Calculated properties

When Ag2PbAsI [P3m1] (+0.75% biaxial strain in the (0001) plane) is calculated with DFT (PBEsol), the volume is 26.9 Å³ per atom.
When C5 Si2 Sn1 [P3m1, trigonal] is calculated with GFN1-xTB (tight binding), the bulk modulus is 211 GPa.
When Bi2FeAlO6 [R3] is calculated with DFT-LDA, the mean electron effective mass is 4.23 electron masses.
In experiments on NiAl (B2 (CsCl type), Pm-3m) at ambient pressure, a = 2.887 Å (stoichiometric). In experiments on NiAl (Pm-3m) at ambient pressure, the density is 5850 kg/m³. We ran r2SCAN meta-GGA on CsCl-type nickel monoaluminide (at 3 GPa) and found that its lattice constant a is 2.847 Å, its density is 6.164 g/cm³, its mean distance to the nearest neighbour is 2.466 Å, its shortest distance from Al to its first shell of neighbours is 2.466 Å, its longest distance from Al to its first shell of neighbours is 2.466 Å and its change in volume is -1.620 %.
We ran r2SCAN+rVV10 on ZrPdSe4 (zirconium palladium selenide) [P2/m, monoclinic] and found that its density of states within about 0.2 eV of the Fermi level is 0.221 states/eV per atom.
When BaPbSn2O6 (barium lead tin oxide) [P4/mmm, tetragonal] (+1% uniaxial strain along [001]) is calculated with r2SCAN meta-GGA, the mean electron effective mass is 0.25 electron masses.
We ran r2SCAN meta-GGA on C1 N1 Ti2 [Pmmn, orthorhombic] (+1.6% uniaxial strain along [010], other dimensions held) and found that its calculated band gap is 0.00 eV.
When O3-LCO (+3% biaxial strain in the (0001) plane) is calculated with r2SCAN meta-GGA, the static dielectric constant is 15.0.
When C1 Mo1 N1 Ta1 [Cm, monoclinic] is calculated with rVV10, the density of states at the Fermi level is 0.134 states/eV per atom.
We ran DFT (PBE) on marcasite-type ruthenium diarsenide (+3% biaxial strain in the (001) plane, other dimensions held) (remark: doubtful) and found that its hole mass (harmonic mean over directions) is 1.042 m_e.
We ran r2SCAN meta-GGA on C1 N6 Ti7 [R-3m, rhombohedral] (-3.6% uniaxial strain along [1-100], other dimensions held) and found that its mean distance to the nearest neighbour is 2.068 Å, its shortest distance from C to its first shell of neighbours is 2.075 Å and its longest distance from C to its first shell of neighbours is 2.107 Å.
We ran r2SCAN meta-GGA on LuYAl2O6 (lutetium yttrium aluminum oxide) [R32, rhombohedral] and found that its mean electron effective mass is 1.22 electron masses.
When HfPtSi2 [Pmn21] is calculated with r2SCAN meta-GGA, the density of states within about 0.2 eV of the Fermi level is 0.280 states/eV per atom.
When CsCl-type cobalt monosilicide is calculated with HSE06 hybrid DFT, the net magnetic moment is 0.47 μB per atom.
When the Ta-Mo-Ga compound Ta2MoGa [Fm-3m, cubic] (on the lattice of Ta2MoLi) is calculated with DFT (PBEsol), the mean distance to the nearest neighbour is 2.747 Å and the mean distance from the Ga site to its 8 nearest neighbours is 2.747 Å.
We ran MACE-MPA-0 (machine-learned potential) on SnSiGe2 [P3m1] and found that its volume is 25.2 Å³ per atom.
When B2 Co6 Pb5 [P-62m, hexagonal] is calculated with DFT (PBE), the formation energy is 0.15 eV per atom.
We ran DFT (PBE) on TaNb5C6 (tantalum niobium carbide) [R32, rhombohedral] (at 3 GPa) and found that its lattice constant a is 5.270 Å, its lattice constant c is 17.21 Å, its density is 8.635 g/cm³, its mean distance to the nearest neighbour is 2.265 Å and its mean distance from the C site to its 6 nearest neighbours is 2.268 Å.
When the Ta-Nb-Ru compound Ta3NbRu4 [I4/mmm, tetragonal] (at 16 GPa) is calculated with DFT (PBE), the lattice constant a is 4.255 Å, the lattice constant c is 13.38 Å, the density is 14.26 g/cm³, the mean distance to the nearest neighbour is 2.681 Å, the shortest distance from Ru to its first shell of neighbours is 2.656 Å and the longest distance from Ru to its first shell of neighbours is 3.186 Å.
When 3R-MoSSe [R3m, rhombohedral] (-3% biaxial strain in the (0001) plane, other dimensions held) is calculated with GFN1-xTB (tight binding) (remark: doubtful: it relaxed to a cell whose proportions differ from the given one's by over 8%), the energy relative to the unstrained cell is 19.10 meV/atom and the mean in-plane stress, positive in tension is -5.830 GPa.
We ran BLYP on Bi1 O7 Sb1 Y2 [Imma, orthorhombic] (remark: doubtful) and found that its hole mass (harmonic mean over directions) is 1.819 m_e.
We ran r2SCAN meta-GGA on Ni1 O6 Sr2 Te1 [P4/mbm, tetragonal] and found that its density of states within about 0.4 eV of the Fermi level is 0.148 states/eV per atom, its spin polarisation near the Fermi level is -20.96 % and its largest spin moment on one atom is 1.212 μB.
We ran PET-OMAD-S+D3(BJ) (machine-learned potential) on Ga1 In3 S1 Se3 [P3m1, trigonal] and found that its volume is 25.4 Å³ per atom.
When GeHf3O8 [P312] is calculated with SCAN, the calculated band gap is 5.06 eV.
We ran r2SCAN meta-GGA on Ag2 Co1 O6 Si2 [Fdd2, orthorhombic] and found that its net magnetic moment is 0.27 μB per atom.
When CsFeNb2O7 (cesium iron niobium oxide) [Pmc2_1, orthorhombic] is calculated with PBE+U, the net magnetic moment is 0.00 μB per atom.
Experiment gives unstrained TiO2 (rutile, P42/mnm) a smallest direct gap of 3.2 eV. We ran r2SCAN meta-GGA on rutile TiO2 [P42/mnm] (+3% biaxial strain in the (100) plane) and found that its calculated smallest direct gap is 2.247 eV.
We ran PET-MAD-S 1.6 (machine-learned potential) on GaAl4P5 (gallium aluminum phosphide) [I-4m2, tetragonal] (-1% biaxial strain in the (001) plane) and found that its energy relative to the unstrained cell is 1.641 meV/atom and its mean in-plane stress, positive in tension is -1.301 GPa.
We ran DFT (PBE) on Pb6 S3 Se2 Te1 [P4/mmm, tetragonal] (at 0.5 GPa) and found that its volume is 29.8 Å³ per atom.
We ran PET-OMat-S (machine-learned potential) on BePbS2 [P4/mmm] and found that its lowest optical phonon at the zone centre (negative if imaginary) is -364.8 cm⁻¹.
We ran DFT (PBEsol) on Cd1 H2 O4 Si1 [Pm, monoclinic] and found that its lattice constant a is 4.515 Å, its lattice constant b is 2.888 Å, its lattice constant c is 5.040 Å, its density is 5.222 g/cm³, its mean distance to the nearest neighbour is 1.386 Å and its β of the conventional cell is 92.39 °.
When VMn3O8 [R-3m] is calculated with DFT-LDA, the net magnetic moment is 0.79 μB per atom.